First-principles data

formula & symmetry & method & remark & result \\
\hline
NaScS2O8 & P-3m1 & PBEsol & doubtful & hole mass (harmonic mean over directions) 3.740 m_e \\
VGaO$_4$ & I-4, no. 82 & r2SCAN & doubtful & hole mass (harmonic mean over directions) 5.106 m_e \\
K$_{2}$RbPS$_{4}$ & #121 & SOGGA & - & hole mass (harmonic mean over directions) 1.801 m_e \\
Y$_4$ZnSe$_7$ & Cm, no. 8 & PBEsol & - & hole mass (harmonic mean over directions) 0.504 m_e; shear modulus (Hill average) 29.92 GPa; Young's modulus (Hill average) 78.34 GPa; Poisson's ratio (Hill average) 0.309; longitudinal speed of sound in a polycrystal 4.383 km/s \\
HgCd$_2$S$_2$Te & Imm2, no. 44 & revTPSS & doubtful: the gap is so narrow that the bands may be inverted & hole mass (harmonic mean over directions) 0.096 m_e \\
Ga$_5$NAs$_4$ & I-4, no. 82 & r²SCAN+SOC & - & hole mass (harmonic mean over directions) 0.133 m_e \\
Ga6PSb5 & Pmm2 & r2SCAN & - & hole mass (harmonic mean over directions) 0.068 m_e \\
LiBa2AgAs2 & P-6m2 & vdW-DF-cx & - & hole mass (harmonic mean over directions) 0.100 m_e \\
Ag$_3$RbTe$_2$ & P-3m1, no. 164 & rMS-RPBEl & - & hole mass (harmonic mean over directions) 0.648 m_e \\
Al$_2$Ga$_3$InP$_6$ & Pmm2, no. 25 & r2SCAN & - & hole mass (harmonic mean over directions) 0.389 m_e; shear modulus (Hill average) 51.31 GPa; Young's modulus (Hill average) 128.2 GPa; Poisson's ratio (Hill average) 0.250; Vickers hardness (empirical estimate) 7.748 GPa \\
BiNO2F6 & Cmmm & r²SCAN-L & doubtful & hole mass (harmonic mean over directions) 4.805 m_e \\
RhNaTe$_2$ & P-3m1, no. 164 & SCAN+rVV10 & - & hole mass (harmonic mean over directions) 0.535 m_e \\